crystal; symmetry; case; method; result
Mn₂PAs; Pmn2₁, No. 31; +3% equibiaxial strain in (001); DFT (PBEsol); "cell parameter a 3.328 angstrom; unit cell dimension b 5.458 angstrom; length of lattice vector c 5.743 angstrom; volumetric mass density 6.869 g/cc; average nearest-neighbour interatomic distance 2.302 angstrom; minimum first-shell distance around As 2.360 angstrom"
HgK₄CS; R3m, No. 160; -1% equibiaxial strain in (0001); DFT (PBEsol); "cell parameter a 5.319 angstrom; length of lattice vector c 25.17 angstrom; volumetric mass density 3.240 g/cc; average nearest-neighbour interatomic distance 2.689 angstrom; minimum first-shell distance around Hg 1.996 angstrom; largest Hg–ligand distance in the first coordination shell 1.996 angstrom"
Ga₄PN₃; P4̄3m, No. 215; -; DFT (PBEsol); "cell parameter a 4.742 angstrom; volumetric mass density 5.480 g/cc; average nearest-neighbour interatomic distance 2.031 angstrom; minimum first-shell distance around Ga 2.005 angstrom; largest Ga–ligand distance in the first coordination shell 2.214 angstrom"
Pd5NiGe3; Amm2; +3.6% uniaxial strain along [010]; DFT (PBEsol); "cell parameter a 3.291 angstrom; unit cell dimension b 11.83 angstrom; length of lattice vector c 6.606 angstrom; volumetric mass density 10.45 g/cc; average nearest-neighbour interatomic distance 2.471 angstrom; minimum first-shell distance around Ge 2.381 angstrom"
CuLaNCl; R3m, No. 160; -; DFT (PBE); "cell parameter a 4.011 angstrom; length of lattice vector c 20.19 angstrom; volumetric mass density 4.460 g/cc; average nearest-neighbour interatomic distance 2.053 angstrom; minimum first-shell distance around La 2.404 angstrom; largest La–ligand distance in the first coordination shell 2.404 angstrom"
PZT 50/50 (Pb₂ZrTiO₆); I4mm, No. 107; -; DFT (PBEsol); "cell parameter a 5.669 angstrom; length of lattice vector c 8.297 angstrom; volumetric mass density 8.090 g/cc; average nearest-neighbour interatomic distance 2.051 angstrom; minimum first-shell distance around Ti 1.827 angstrom; largest Ti–ligand distance in the first coordination shell 2.185 angstrom"
SnPb₄Se₅; R3̄m, No. 166; +0.5% equibiaxial strain in (0001); DFT (PBEsol); "cell parameter a 4.314 angstrom; length of lattice vector c 52.33 angstrom; volumetric mass density 7.928 g/cc; average nearest-neighbour interatomic distance 3.034 angstrom; minimum first-shell distance around Se 2.994 angstrom; largest Se–ligand distance in the first coordination shell 3.057 angstrom"
InGaSe2; R3m; -; PBE+D3(BJ); "cell parameter a 3.896 angstrom; length of lattice vector c 24.38 angstrom; volumetric mass density 5.323 g/cc; average nearest-neighbour interatomic distance 2.571 angstrom"